{"formula": "NbSe2IBr", "sg": "P-1", "case": "2D sheet, 4-layer slab", "xc": "LDA", "calculated energy band gap [eV]": 0.88}
{"formula": "In3Al2N4As", "sg": "R3m", "xc": "PET-MAD-S 1.6 (machine-learned potential)", "remark": "without LO-TO splitting", "highest-frequency Γ mode without LO–TO splitting [cm^-1]": 760}
{"formula": "Nb3Al2C", "sg": "P4_132", "xc": "AM05", "remark": "doubtful: it includes the strain energy of another functional's geometry", "formation enthalpy [eV per atom]": -0.51}
{"formula": "RaPdO3", "sg": "P6_3mc", "xc": "HISS", "calculated width of the largest electronic gap close to E_F [eV]": 3.982, "calculated highest occupied to lowest unoccupied eigenvalue gap [eV]": 3.982}
{"formula": "(101) CrIr surface", "sg": "P4/mmm", "case": "10.7 Å thin film", "xc": "PBEsol", "remark": "doubtful", "work function φ [eV]": 5.24}
{"formula": "CsGdMnSe3", "sg": "Cmcm", "case": "antimony-on-selenium substitution (Sb_Se) (next to 2 Mn), on 1 of 18 sublattice sites", "xc": "PBEsol", "remark": "not the ground state; doubtful", "substitutional energy [eV]": 2.35}
{"formula": "V2FeIr9", "sg": "P4/mmm", "case": "neutral iridium vacancy (Vac_Ir) (site 2 of 4), periodic cell with 48 atoms", "xc": "r²SCAN", "remark": "not the ground state; doubtful", "total spin magnetic moment of the cell [Bohr magnetons]": 15.51}
{"formula": "MoAl12", "sg": "Im-3", "xc": "AM05", "D(E) averaged from about 0.4 eV below to about 0.4 eV above E_F [states/eV per atom]": 0.343}
{"formula": "(001) Ag2ClF2 surface", "sg": "Fddd", "case": "9.5 Å thin film", "xc": "MS-PBEl", "remark": "doubtful: it includes the strain energy of another functional's geometry", "surface formation energy [J/m²]": 0.08}
{"formula": "Ca2Ti2S3O3", "sg": "Fmm2", "xc": "r2SCAN+D3(BJ)", "remark": "doubtful: it includes the strain energy of another functional's geometry", "formation enthalpy [eV per atom]": -2.63}
{"formula": "HfZrPd4In2", "sg": "P-6m2", "xc": "PBEsol", "bulk modulus B [GPa]": 155}
{"formula": "SrMgZn", "sg": "P-6m2", "xc": "HSE06", "D(E) averaged from about 0.2 eV below to about 0.2 eV above E_F [states/eV per atom]": 0.732, "Fermi velocity averaged over the Fermi surface [10⁵ m/s]": 6.260}